Calculated properties

With r2SCAN, we obtain for polar orthorhombic (Pca21) HfO2 with In on 6.25% of the cation sites and compensating vacancies on 1.56% of the O sites (clamped to the polar phase's (111) plane at -2% biaxial strain, in its own lowest orientation, one quasi-random Hf30In2O63 cell) (remark: not checked against measurements) an energy relative to the polar Pca21 film of 0.0 meV per formula unit.
Calculations on the first reaction intermediate formed when HF breaks the Ga-As bond of Ga(OH)2(H2O)-AsH2 (a model cluster for GaAs) in water (no further explicit waters, etchant at 1 mol/L, a path on which the metal first binds the new group; at this point: with the bond whole and a new group other than water on the metal) with ωB97M-V/SMD//B3LYP-D4 yield a Ga-As Wiberg bond order (bond to the leaving group) of 0.99, an intrinsic atomic orbital charge on the central Ga of 1.12 e, an intrinsic atomic orbital charge on the leaving As of -0.11 e and a Ga-F Wiberg bond order (new bond) of 0.55.
With r2SCAN, we obtain for the carbon–magnesium complex (C(Si)–Mg(Si)) in 4H-SiC (4H polytype, charge +1, Cs symmetry, local vibrational mode: the 4th highest of 4, mostly of atoms other than the defect's C, in a phonon gap) (remark: its lab check passed, but had no case like this; the ground state's spin is unsure) an isotope shift of the harmonic wavenumber (¹³C in place of ¹²C at the defect's C) of -0.7 cm-1.
Calculations on the polar Pca2₁ phase of ZrO2 with 12.5 cat.% Ce ((111) layer under equibiaxial strain of 0%, one Zr28Ce4O64 special quasi-random cell, domain-wall-free polarization reversal through the tetragonal phase) with LDA (remark: not checked against measurements) yield a switching barrier of 18.9 meV per formula unit, an energy of the reversed state relative to the start, with the dopants left in place of 3.2 meV per formula unit and a spontaneous polarization (half the charge switched along c) of 49.2 μC/cm².
Calculations on the carbon–vacancy complex (C(N)–V(Al)) in AlN (net magnetization 0 μB (q = +2), 1 μB (q = +1)) with DD-r2SCAN (remark: it has rearranged away from the named sites; the same atoms are lower as another defect; one charge is never the lowest (negative U); an unsure charge correction; such barriers missed their lab check, and real ones can be far lower) yield a classical capture barrier from the configuration-coordinate curves (hole capture at charge +1) of 1.84 eV and a Marcus capture barrier (hole capture at charge +1) of 0.76 eV.
Calculations on the reaction O-SnI3* + H2O → O-SnI2(OH)* + HI (co-reactant's ligand exchange; following O-H* + SnI4 → O-SnI3* + HI; the grafted Sn is bonded to one O and one OH of the surface) on hydroxylated rutile SnO2(110), with 4.7 terminal OH and 4.7 bridging OH per nm² (1.29 nm² cell) with r2SCAN+rVV10 (remark: not checked against measurements; sensitive to the slab's thickness) yield an adsorption energy before reaction (negative if bound) of -0.71 eV, a reaction energy (from the separated reactants to the separated products) of 0.75 eV, a reaction energy (from the separated reactants to the separated products, at the best site found) of 0.52 eV, a reaction energy (from the separated reactants to the adsorbed products, before desorption) of 0.47 eV and a desorption energy of the gaseous product of 0.28 eV.
Calculations on an O atom (bonded to 1 In and 2 Ga; 3.45 Å from the defect) at interstitial H (charge +1; as a hydroxyl; nearest metals Ga at 2.4 Å, Ga at 2.4 Å, Ga at 2.7 Å, In at 3.1 Å and Ga at 3.1 Å) in amorphous phase of In-Ga-Zn-O with 1:4:1 cation stoichiometry with r2SCAN (remark: not checked against measurements; a learned potential made the glass; without the cell's charged background, about 0.2 eV higher per unit of positive charge; with the core hole its sign may differ) yield an initial-state O 1s binding-energy shift (relative to its element's mean in the defect-free film) of 0.56 eV and an initial-state O 1s binding-energy shift (relative to the same atom without the defect) of 0.50 eV.
With rev-vdW-DF2, we obtain for one Sc-for-Al substitution 4.0 Å deep in Al3Ta(110) with Al termination a height of Sc above the clean surface's top atoms of -3.91 Å, a displacement of Sc from the lattice site of 0.06 Å, a distance from Sc to the nearest Ta of 2.82 Å, a distance from Sc to the nearest Al of 2.86 Å, a Bader charge of Sc of 1.09 e and a largest displacement of a host atom of 0.22 Å.
Calculations on an O atom (bonded to 3 Ga; 2.89 Å from the defect) at interstitial H (charge -1; as H on metal; nearest metals Ga at 1.5 Å, Ga at 2.6 Å, Ga at 2.6 Å, Ga at 2.7 Å and Ga at 3.4 Å) in amorphous Ga2O3 with HSE06 on r2SCAN geometries (remark: such values missed their lab check; a learned potential made the glass; usually not the lowest form at this charge) yield a quadrupole coupling C_Q of ¹⁷O of 5.94 MHz.
With r2SCAN+rVV10, we obtain for the reaction Y-O-H* + Sn(NMe2)4 → Y-O-Sn(NMe2)3* + HNMe2 (next cycle's ligand exchange; following O-H* + YCp3 → O-Y(C5H5)2* + CpH and then O-Y(C5H5)2* + H2O → O-Y(C5H5)(OH)* + CpH and then O-Y(C5H5)(OH)* + H2O → O-Y(OH)2* + CpH; the grafted Y is bonded to three O and one OH of the surface) on hydroxylated α-cristobalite SiO2(101) (single silanols, 4.9 OH/nm²) (calculated in a cell of 1.63 square nanometers) (remark: a surface group had already gained or lost an atom, unlike in the equation; the starting fragment isn't quite the equation's) a H-N distance at the transition state (a bond that the reaction forms) of 1.33 Å, a Sn-O distance at the transition state (a bond that the reaction forms) of 2.11 Å, a O-H distance at the transition state (a bond that the reaction breaks) of 1.20 Å, a Sn-N distance at the transition state (a bond that the reaction breaks) of 2.22 Å and a lower bound on the transition state's imaginary frequency of 1090 cm-1.
Calculations on substitutional Hg on the Zn site at a pure-screw threading dislocation (b = c) in ZnO [P63mc] (b = [0001], line direction [0001], lowest-energy core found, one defect every 10.4 Å along the line) with r2SCAN yield a distance from Hg to its nearest atom (in the bulk, charge 0) of 2.23 Å, a Löwdin charge of Hg (in the bulk, charge 0) of 1.27 e and a relaxation volume (in the bulk, charge 0) of 9.3 Å³.
With HSE06, we obtain for Pt on In's site in zinc-blende InSb [F-43m] (remark: an unsure finite-size correction; spin-orbit coupling matters here, and is left out; less sure for a partly filled d or f shell; a charge may not be stable; this method missed its lab check) a transition level above valence band (+1/0) of 0.13 eV and a transition level below conduction band (+1/0) of 0.23 eV.
With B2GP-PLYP-D3(BJ)//ωB97X-D3(BJ), we obtain for the gas-phase dissociative ionization e⁻ + Pd(MeCp)(allyl) → Pd(allyl)⁺ + MeCp + 2 e⁻ (remark: not checked against measurements) a thermochemical threshold energy at 0 K of 9.65 eV.
Calculations on Mg on Al's site next to Si on Al's site in theta-Al2O3 [C2/m] (in its lowest form at each charge) with HSEsol (remark: not checked against measurements) yield a relaxation volume (charge 0) of 2.9 Å³, a slope of the formation energy with tensile biaxial strain in the (001) plane (charge 0) of -86 meV/% and a slope of the formation energy with tensile strain under uniaxial stress along [100] (charge 0) of -28 meV/%.
Calculations on the zirconium–oxygen complex (Zr(Hf)–O(i)) in ferroelectric orthorhombic HfO2 (charge -1, spin 1/2, about C1 symmetry, nucleus: Zr with 8 O at 2.05 to 2.32 Å, part of the defect, 4.3 Å from the atom with the most spin) with r2SCAN on HSE06 geometries (remark: this charge is never the stable one; the isotropic part is numerically unsure by about 3 MHz; the electron may be partly the host's own; the isotropic part lacks core polarization; in a test radical the isotropic part was over 25% off the all-electron value) yield an isotropic ⁹¹Zr hyperfine coupling a of -8.54 MHz.
With PBEsol ΔSCF on r2SCAN geometries, we obtain for a Hf atom (bonded to 6 O at 2.03 to 2.29 Å; 2.2 Å from the defect's centre; 3.2 Å into the monoclinic HfO2(010) from the electrode's outer plane) at an O vacancy (4.3 Å into the monoclinic HfO2(010) from the electrode's outer plane) in a stack of metal-insulator-metal stack (monoclinic HfO2(010), Mo(110) electrodes, O excess of 5.6 atoms/nm²) (remark: atoms' shifts narrowly missed their lab check; one small model of the interface; a lower structure may be missing; the oxide's binding energies are probably too high) a difference of the Hf 4f binding energy from that of gaseous HfF4 (the solid's counted from the Fermi level, and the gas's from the vacuum level) of -8.87 eV.
Calculations on interfacial Zn in the Rh(111)/SiO2(0001) coincidence interface (crystalline SiO2, α-quartz structure, O-terminated) (substituting for Rh 1.4 Å from the interface plane, towards the SiO2, one solute atom per 0.81 nm², matched at 13:4 surface cells, rotated by 13.9°, SiO2 strained by -1.5% and -1.5%) with r2SCAN (remark: not checked against measurements; an idealized interface, with no sites tried inside the SiO2) yield a segregation energy from a substitutional site in bulk Rh (negative if bound) of -0.84 eV.
With HSE06 on r2SCAN+rVV10 geometries, we obtain for the polar Pca2₁ phase of HfO2 with 6.25 cat.% Sc and compensating vacancies on 1.56% of O sites ((111) film, biaxial strain ε = -2%, one quasi-random cation arrangement in a Hf30Sc2O63 cell) (remark: not checked against measurements) a theoretical band gap (counting any defect levels) of 5.01 eV.
Calculations on Al2Pt [Fm-3m] (fluorite structure, uniaxial compression along [111], other stress components relaxed) with r2SCAN (remark: past the first instability in r2SCAN) yield a distance between the Al-Al neighbours that the load stretches most (at 20% compressive strain) of 3.310 Å, a distance between the Al-Al neighbours that the load stretches most (at 22% compressive strain) of 3.360 Å and a distance between the Al-Al neighbours that the load stretches most (at 24% compressive strain) of 3.427 Å.
With r2SCAN+rVV10//rev-vdW-DF2, we obtain for the reaction SiH4* + Cl* → SiH3* + HCl* on Ni/Si-terminated NiSi(111) precovered with 6.9 Cl per nm² (1.16 nm² cell) (remark: the same calculation in rev-vdW-DF2 missed its lab check on clean surfaces' barriers; the surface itself rearranges; DFT didn't follow the whole path) a reverse activation barrier from the separately adsorbed products of 1.22 eV.
With LAK on r2SCAN geometries, we obtain for an O atom (bonded to 1 In, 2 Ga and 1 Zn; 2.70 Å from the defect) at an O vacancy with one H 6.0 Å away (charge -1; as H on metal; the missing O was bonded to 1 In and 2 Ga; the metals nearest to the vacant site are In at 2.0 Å, Zn at 2.3 Å, Ga at 2.5 Å, Ga at 3.0 Å and In at 3.1 Å) in amorphous phase of In-Ga-Zn-O with 2:3:1 cation stoichiometry (remark: such values missed their lab check; a learned potential made the glass; it may ionize in a larger cell; metals trap two of the electrons, and in HSE06 such forms are almost never as stable as charge +1) a quadrupole coupling C_Q of ¹⁷O of 1.70 MHz.
Calculations on Br on S's site in Ge4SeS3 [P-1] (an ordered alloy, on the 2i site with 3 Ge neighbours at a mean 2.44 Å) with DD-RSH-CAM (remark: this method missed its lab check) yield a transition level above valence band (+1/-1) of 1.42 eV and a transition level below conduction band (+1/-1) of 0.15 eV.
With r2SCAN ΔSCF on HSE06 geometries, we obtain for an O atom (bonded to 3 Ga at 1.91 to 1.95 Å; 0.3 Å from the defect's centre; 1.4 Å into the GaN from the interface at the Ga face (0001) of GaN) at an N vacancy (charge -1; 1.3 Å into the GaN from the interface at the Ga face (0001) of GaN) in a stack of SiO2 on the polar faces of GaN (remark: atoms' shifts narrowly missed their lab check; one small model of the interface; atoms move off their sites) a core-level O 1s binding-energy shift (relative to the same atom without the defect) of 0.40 eV.
Calculations on Ca on Al's site in AlSb [F-43m] (with the pure elements as reservoirs) with r2SCAN+rVV10 with HSE06 band edges (remark: not checked against measurements) yield a formation energy with Fermi level in mid gap of 0.05 eV and a most stable charge with Fermi level in mid gap of -1 e.
With rev-vdW-DF2, we obtain for the band of the rock of CH3 bonded to N (mixed with the antisymmetric deformation of CH3 bonded to N; the highest in wavenumber of 3 such; 3 modes per cell) at the reacting site after the step Ge-H* + Hf(NMe2)4 → Ge-Hf(NMe2)3* + HNMe2 on H-passivated Ge(111) surface with one H bonded to each top-layer Ge (cell covering 1.2 square nanometres) (remark: the product may have lower forms) a harmonic wavenumber (intensity-weighted mean) of 1246 cm-1.
With PBEsol ΔSCF on r2SCAN+rVV10 geometries, we obtain for an F atom (bonded to Ga of the surface; one of 2 alike) of reacted SF6 (split into F3S (with no bond to the surface) and 3 × F (on Ga)) on bare GaAs(110) surface (coverage = 0.74/nm2) (remark: its lab check passed, but had no case like this; other products may be lower) a core-level F 1s binding energy (from the vacuum level of the adsorbate-free surface, calibrated to one measured line) of 689.43 eV.
With r2SCAN+rVV10, we obtain for the etch step (*Ge)(*Si)(*SiI)GeI → (*Ge)(*Si)GeI2 + *Si (I moving from its neighbour; once the site has reacted with 1 I2) on bare (100) surface of Si0.5Ge0.5, p(2×2) reconstructed with tilted dimers (computational cell spanning 1.22 nm² in the surface plane) (remark: one random arrangement of the alloy; other bonds change too; the saddle covers only a later part of the step; so low a frequency is only rough) a lower bound on the transition state's imaginary frequency of 43 cm-1.
With r2SCAN, we obtain for a Ga atom (bonded to 4 O; 2.00 Å from the defect) at an O vacancy holding one H (charge -1; as H on metal; the missing O was bonded to 3 Ga; nearest metals Ga at 2.0 Å, Ga at 2.0 Å, Ga at 2.6 Å, In at 3.2 Å and Ga at 3.3 Å) in amorphous ternary oxide containing indium and gallium in a mole ratio of 1 to 2 (remark: not checked against measurements; a learned potential made the glass; metals trap two of the electrons, and in HSE06 such forms are almost never as stable as charge +1; without the cell's charged background, about 0.2 eV higher per unit of positive charge; with the core hole its sign may differ) an initial-state Ga 1s binding-energy shift (relative to its element's mean in the defect-free film) of -0.28 eV and an initial-state Ga 1s binding-energy shift (relative to the same atom without the defect) of -0.27 eV.
With HSE06, we obtain for a beryllium atom occupying a hafnium lattice site in zircon-type HfSiO4 (remark: the host's gap may be too narrow) a transition level above valence band (+2/0) of 1.12 eV, a transition level below conduction band (+2/0) of 6.13 eV, a transition level above valence band (0/-2) of 1.56 eV and a transition level below conduction band (0/-2) of 5.68 eV.
With r2SCAN+rVV10, we obtain for the band of the antisymmetric deformation of CH3 bonded to Ru (mixed with the antisymmetric deformation of CH3 bonded to In; 2 modes per cell) at the reacting site after the step InMe3 → InMe2* + Me* on Ru(0001) covered by a quarter monolayer of hcp-hollow O in a (2×2) structure (cell covering 1.0 square nanometres) (remark: the product may have lower forms) a share of the named motion in the band of 60 %.
Calculations on the Br adatom defect in free-standing monolayer MoTe2 (2H phase) with HSE06 (remark: a further charge may be stable) yield a most stable charge with Fermi level in mid gap of -1 e, a highest stable charge of 1 e and a lowest stable charge of -1 e.
With LC-ωPBE-D3(BJ)/SMD//B3LYP-D4, we obtain for the cleavage of the Si-N bond in Si(NH2)3-NH2 (a Si3N4 model cluster) by aqueous F⁻ (6 additional explicit water molecules, 1 M etchant, associative mechanism) (remark: this method missed its lab check; ωB97M-V's Si-N barriers are far below those from measured etch rates) a Gibbs energy barrier at 25 °C (largest rise from the reactants or any minimum reached first) of 44.0 kJ/mol and a log10 of the Eyring rate per bond in s⁻¹ (25 °C, 1 mol/L of etchant) of 5.1.